First-principles data

Task: estimate the MACE-MPA-0+D3(BJ) (machine-learned potential) result for substitutional P on the S site (6-fold site) in Bi3TeS2 [P-3m1, No. 164] (1 in every 12 substituted).
Answer: substitution energy 1.3 eV

Task: estimate the r2SCAN meta-GGA result for W3Si5C8 [Cm, No. 8].
Answer: density of states within about 0.4 eV of the Fermi level 0.198 states/eV per atom

Q: What does rev-vdW-DF2 give for an atomically thin sheet of Hf2SnS4Se2 [Cm, No. 8] (1L nanosheet)?
A: The calculated band gap is 0.7 eV.

Q: What does DFT (PBEsol) give for substitutional Ca on the Ba site in Ba2SrTi3O9 [Cm, No. 8] (1 in every 4 substituted) (remark: doubtful)?
A: The substitution energy is 0.2 eV.

Q: What does HSE06 hybrid DFT give for substitutional Sn on the P site in Na3InP2O8 [C2/m, No. 12] (1 in every 8 substituted)?
A: The lattice constant a is 8.815 Å, the lattice constant b is 5.564 Å, the lattice constant c is 7.053 Å, the mean distance from the doped site to its 4 nearest neighbours is 1.927 Å and the change in volume per atom is 3.193 %.

Q: What does DFT (PBEsol) give for MoCo2Pt [I-4m2, No. 119]?
A: The bulk modulus is 280 GPa.

Task: estimate the PBEsol+SOC result for CrAl [Pnma, No. 62].
Answer: magnetic moment 0.0 μB/atom

Q: What does MVS give for substitutional As on the N site in TaMoN [P4/nmm, No. 129] (25% As doping)?
A: The density of states within about 0.4 eV of the Fermi level is 0.381 states/eV per atom.

Q: What does r2SCAN meta-GGA give for the TlCdBr3 (010) surface [Pnma, No. 62] (slab thickness = 4.1 Å)?
A: The ionization potential is 7.1 eV.

Q: What does DFT (PBEsol) give for Hf3SnO8 [P2, No. 3]?
A: The electron effective mass is 1.17 m_e.

Task: estimate the r2SCAN meta-GGA result for Sc4Pd2AuIn [R-3m, No. 166].
Answer: density of states within about 0.4 eV of the Fermi level 0.696 states/eV per atom

Q: What does r2SCAN meta-GGA give for B substituting for C (site 1 of 3) in Ti3MoC3N [R3m] (1 in 12)?
A: The density of states within about 0.4 eV of the Fermi level is 0.345 states/eV per atom.